Calculated properties

half-Heusler ScNiBi [F-43m], (110) surface, 4.4 Å film by r2SCAN → surface energy 1.18 J/m2
NiAuSn6 [R-3], (10-10) surface, 9.2 Å film by r²SCAN+rVV10 → surface energy 0.64 J/m2
Co2AlSi [Fm-3m], (110) slab, d_slab = 3.9 Å by BEEF-vdW (remark: doubtful: it includes the strain energy of another functional's geometry) → surface energy 1.85 J/m2
ScCuSSe [C2/m], (100) slab, d_slab = 18.6 Å by HISS (remark: doubtful: it includes the strain energy of another functional's geometry) → surface energy 0.35 J/m2
BaMgAgGe2 [I-4m2], (100) slab, d_slab = 9.0 Å by HSE06 (remark: doubtful: it includes the strain energy of another functional's geometry) → surface energy 0.87 J/m2
AgMnSe2 [P-3m1], (11-20) slab, d_slab = 7.5 Å by CHGNet 0.3.0 (machine-learned potential) → surface energy 0.12 J/m2
NbRh [P21/m], (010) surface, 9.1 Å film by optPBE-vdW (remark: doubtful: it includes the strain energy of another functional's geometry) → surface energy 2.35 J/m2
CoCu4Al5 [C2/m], (100) slab, d_slab = 15.0 Å by PBEsol → surface energy 1.84 J/m2
V2Al3 [P4132], (001) slab, d_slab = 8.3 Å by PET-OMat-S (machine-learned potential) → surface energy 1.74 J/m2
BaPd2Al5 [Immm], (010) slab, d_slab = 14.6 Å by HSE06 (remark: doubtful: it includes the strain energy of another functional's geometry) → surface energy 1.15 J/m2
BeTlCl3 [C2/m], (110) slab, d_slab = 13.6 Å by r²SCAN+rVV10 → surface energy 0.23 J/m2
RbIrTe2 [R-3m], (11-20) slab, d_slab = 4.1 Å by PBEsol → surface energy 0.53 J/m2
RhPd [P3m1], (11-20) surface, 6.8 Å film by HSE06 (remark: doubtful: it includes the strain energy of another functional's geometry) → surface energy 1.87 J/m2
NiCuAl [I4mm], (110) slab, d_slab = 8.2 Å by LDA (remark: doubtful: it includes the strain energy of another functional's geometry) → surface energy 2.01 J/m2
TiNi2 [P63/mmc], (10-10) surface, 4.1 Å film by PBEsol → surface energy 2.40 J/m2
Ba3LaO4 [C2/m], (010) slab, d_slab = 5.7 Å by HSE06 (remark: doubtful: it includes the strain energy of another functional's geometry) → surface energy 0.75 J/m2
CuSnSb [F-43m], (110) slab, d_slab = 4.6 Å by WC (remark: doubtful: it includes the strain energy of another functional's geometry) → surface energy 0.53 J/m2
SrCaAg2As2 [P-3m1], (11-20) slab, d_slab = 8.9 Å by HSE06 (remark: doubtful: it includes the strain energy of another functional's geometry) → surface energy 0.74 J/m2
orthorhombic calcium tin oxide, (100) slab, d_slab = 8.5 Å by PET-OMat-S (machine-learned potential) → surface energy 1.17 J/m2
ZrTaC [C2/m], (110) surface, 6.1 Å film by SG4 (remark: doubtful: it includes the strain energy of another functional's geometry) → surface energy 3.02 J/m2
Ca2MgRh3 [P63/mmc], (10-10) slab, d_slab = 9.5 Å by r²SCAN+rVV10 → surface energy 1.45 J/m2
Cs2TaBr6 [P-3m1], (0001) slab, d_slab = 6.3 Å by MS0 → surface energy 0.04 J/m2
MgPbS2 [R-3m], (11-20) slab, d_slab = 7.8 Å by LDA (remark: doubtful: it includes the strain energy of another functional's geometry) → surface energy 0.71 J/m2
Ti4IrAu [P4/mmm], (101) slab, d_slab = 11.6 Å by PBEsol → surface energy 2.31 J/m2